1. CoNiCu(110) (space group P4mm), film 3.5 angstroms in thickness: HSE06 net moment 1.00 μB/atom
2. Na2SrCoO4 (space group I-4): HISS net moment 0.38 μB/atom
3. Sr3LaRuZnO8 (space group Amm2): HSE06 net moment 0.21 μB/atom
4. Pd3Ni (space group P63/mmc): PBEsol+SOC net moment 0.47 μB/atom
5. rutile MoO2 (space group P42/mnm), (101) surface, 5.2 Å film: HSE06 net moment 0.00 μB/atom
6. NiSeO3(100) (space group Pnma), film 5.8 angstroms in thickness: HISS (remark: not the ground state) net moment 0.40 μB/atom
7. Ba2TiMnSe6 (space group P-3m1): LDA (remark: not the ground state) net moment 0.28 μB/atom
8. VFe2NiPt2 (space group I4mm): PBEsol net moment 1.02 μB/atom
9. EuHfS3 (space group Pnma), (100) surface, 14.1 Å film: PBEsol net moment 1.39 μB/atom
10. RuCoNi (space group Pmm2): r2SCAN net moment 0.86 μB/atom
11. Sc2FeCo3, (10-10) film, about 8 Å thick (on the ordered crystal's own axes), with Nb for the outermost Sc: r2SCAN net moment 0.90 μB/atom
12. Sr4TiCoO8 (space group Cmmm): PBEsol net moment 0.07 μB/atom
13. PuCl3 (space group P63/m), (0001) surface, 8.3 Å film: r2SCAN net moment 1.25 μB/atom
14. ScHfCo2(110) (space group P4/mmm), film 4.4 angstroms in thickness: LDA net moment 0.00 μB/atom
15. NaLiMn3Te4 (space group Cm): rev-vdW-DF2 net moment 1.60 μB/atom
16. U2Co3Ge (space group P6_3/mmc): AM05 net moment 0.00 μB/atom
17. LiNbFeSn (space group F-43m), (110) surface, 6.5 Å film: PBEsol net moment 0.30 μB/atom
18. LiVF4(010) (space group Cmmm), film 10.0 angstroms in thickness: r2SCAN net moment 0.33 μB/atom
19. Fe3PtNi4 (space group Cmmm): HSE06 net moment 1.63 μB/atom
20. CrIr5(10-10) (space group P-62m), film 4.1 angstroms in thickness: r2SCAN net moment 0.50 μB/atom
21. DyFe4Si2(100) (space group P4_2/mnm), film 7.0 angstroms in thickness: PBEsol net moment 1.35 μB/atom
22. MnFe2PtNi2(110) (space group P4mm), film 7.4 angstroms in thickness: r2SCAN (remark: not the ground state) net moment 1.98 μB/atom
23. L12 Ni3Fe(311) (space group Pm-3m), film 5.3 angstroms in thickness: PBEsol net moment 1.25 μB/atom
24. Co3Ni2Al5, thin (101)-oriented layer, approximately 11 Å thick, {510} in cubic notation, with indium replacing the outermost aluminum: r2SCAN net moment 0.26 μB/atom
25. B2 UAs(110), film 7.3 angstroms in thickness: r2SCAN net moment 1.50 μB/atom
26. SrEuCa12 (space group R-3): PBEsol net moment 0.56 μB/atom
27. Rb2TlTb3S6 (space group C2/m): HISS net moment 1.50 μB/atom
28. FeCo6Ga3 (space group P21/m), (010) surface, 6.0 Å film: HSE06 net moment 1.37 μB/atom
29. NbNiSi2 (space group P4/nmm), (100) surface, 8.9 Å film: TM net moment 0.01 μB/atom
30. IrCo4Pt(10-10) (space group P-3m1), film 11.3 angstroms in thickness: PBEsol net moment 1.26 μB/atom
31. Co2Cu5 (space group C2/m), (100) surface, 12.3 Å film: PBEsol net moment 0.45 μB/atom
32. CaMn2Bi2(010) (space group P2_1/m), film 8.1 angstroms in thickness: HSE06 (remark: not the ground state) net moment 1.79 μB/atom